Simulation summary

CCSD(T)//PBE0-D3(BJ) gives the gas-phase reaction InH2(NHtBu) → InH2(NH2) + Me2C=CH2 (remark: not checked against measurements) an activation enthalpy at 298 K (one step) of 284.2 kJ/mol.
PBE0-D3(BJ)//ωB97X-D3(BJ) predicts that the abstraction reaction HfF₄ + H → HfF₃ + HF in the gas phase (remark: the same calculation in ωB97M-V missed its lab check on activation energies; the saddle lies below the separated products; strong spin-orbit coupling is left out) has an activation enthalpy at 298 K (from separated reactants, doublet path) of 85.6 kJ/mol.
r2SCAN-D4//PBE0-D3(BJ) gives the gas-phase reaction TiCp(OMe)3 + NH3 → Ti(NH2)(OMe)3 + CpH (remark: not checked against measurements; the barrier from the reactants' complex may be much higher) an activation enthalpy at 298 K (one step, from separated reactants) of 101.6 kJ/mol.
r2SCAN-D4//PBE0-D3(BJ) predicts that the gas-phase reaction HfH4 + H2O → HfH3(OH) + H2 (remark: not checked against measurements; the reactants first form a complex; the barrier from the reactants' complex may be much higher) has an activation enthalpy at 298 K (one step, from separated reactants) of -70.8 kJ/mol.
rev-vdW-DF2//PBE0-D3(BJ) gives the gas-phase reaction Al(C2H5)2I → AlH(C2H5)I + C2H4 (remark: the same calculation in ωB97M-V missed its lab check on main-group barriers; the saddle lies below the separated products) an activation enthalpy at 298 K (one step) of 116.3 kJ/mol.
PBE0-D3(BJ) predicts that the gas-phase reaction AlCl2(OEt) → AlCl2(OH) + C2H4 (remark: not checked against measurements) has an activation enthalpy at 298 K (one step) of 256.1 kJ/mol and an activation entropy at 298 K and 1 bar (one step) of -2 J/(mol K).
ωB97M-V//PBE0-D3(BJ) predicts that the gas-phase reaction Hf(NMe2)4 + NH3 → Hf(NH2)(NMe2)3 + HNMe2 (remark: not checked against measurements; the barrier from the reactants' complex may be much higher) has an activation enthalpy at 298 K (one step, from separated reactants) of 8.7 kJ/mol, a Gibbs energy of activation at 298 K and 1 bar (one step, from separated reactants) of 61 kJ/mol, a Gibbs energy of activation at 500 K and 1 bar (one step, from separated reactants) of 95 kJ/mol and a Gibbs energy of activation at 700 K and 1 bar (one step, from separated reactants) of 127 kJ/mol.
ωB97M(2)//PBE0-D3(BJ) predicts that the gas-phase reaction Ti(OEt)4 + HF → TiF(OEt)3 + EtOH (remark: not checked against measurements; the reactants first form a complex; the barrier from the reactants' complex may be much higher) has an activation enthalpy at 298 K (one step, from separated reactants) of -30.2 kJ/mol.
ωB97M-V//PBE0-D3(BJ) predicts that the gas-phase reaction W(NEt2)6 → WH(NEt2)5 + EtN=CHMe (remark: not checked against measurements) has an activation enthalpy at 298 K (one step) of 243.0 kJ/mol, a Gibbs energy of activation at 298 K and 1 bar (one step) of 244 kJ/mol, a Gibbs energy of activation at 500 K and 1 bar (one step) of 244 kJ/mol and a Gibbs energy of activation at 700 K and 1 bar (one step) of 243 kJ/mol.
PBE0-D3(BJ) gives the gas-phase reaction W(CH3)6 → W(CH2)(CH3)4 + CH4 (remark: the same calculation in ωB97M-V missed its lab check on main-group barriers) an activation enthalpy at 298 K (one step) of 135.2 kJ/mol and an activation entropy at 298 K and 1 bar (one step) of 5 J/(mol K).
ωB97M(2)//PBE0-D3(BJ) predicts that the gas-phase reaction SiH3Me + HF → SiH3F + CH4 (remark: not checked against measurements; the barrier from the reactants' complex may be much higher) has an activation enthalpy at 298 K (one step, from separated reactants) of 153.2 kJ/mol.
ωB97M-V predicts that the gas-phase reaction Ir(thd)(cod) + H2 → IrH(cod) + Hthd (cod: 1,5-cyclooctadiene, thd: 2,2,6,6-tetramethyl-3,5-heptanedionato) (remark: not checked against measurements; the saddle lies below the separated products; oxidative addition wasn't searched) has an activation enthalpy at 298 K (one step, from separated reactants) of 117.3 kJ/mol, a Gibbs energy of activation at 298 K and 1 bar (one step, from separated reactants) of 147 kJ/mol, a Gibbs energy of activation at 500 K and 1 bar (one step, from separated reactants) of 169 kJ/mol, a Gibbs energy of activation at 700 K and 1 bar (one step, from separated reactants) of 193 kJ/mol and an activation entropy at 298 K and 1 bar (one step, from separated reactants) of -100 J/(mol K).